Randomly placed Os vacancies in OsAl (space group Pm-3m) (6.1 per 100 lattice sites, or 12% of the Os sites) was studied in r²SCAN on PBEsol geometries, where its Fermi-level DOS per atom equals 0.64 states/(eV atom). Within ωB97M-V//ωB97X-D3(BJ), the gas-phase dissociative ionization e⁻ + SiCl3(dmp) → SiCl3 + dmp⁺ (rearranged) + 2 e⁻ (dmp: 3-dimethylaminopropyl) (remark: not checked against measurements) is found to have a thermodynamic threshold energy at 0 K of 8.97 eV. [Mn(C6H5O7)(H2O)4]− in water (octahedral, sextet, ligand bound by 2 carboxyl O, protonated at alcohol O; ligand, in any protonation state: citrate) was studied in B3LYP-D4/C-PCM with no outer waters, where its bond distance d(O–H) for the H with the most positive atomic charge equals 0.971 Å, its ZPE equals 564.4 kJ/mol and its manganese coordination number (CN) equals 6. Within scalar-relativistic MP2, an isolated pair of neutral Sc and Ni atoms (lowest electronic state found, relative to the separate atoms) (remark: not checked against measurements; far from CCSD(T), as second order isn't enough) is found to have an interatomic potential at 1.2 Å of 16.40 eV, an interatomic potential at 1.3 Å of 6.709 eV, an interatomic potential at 1.4 Å of 0.962 eV, an interatomic potential at 1.5 Å of -2.267 eV, an interatomic potential at 1.6 Å of -4.001 eV and an interatomic potential at 1.8 Å of -5.584 eV.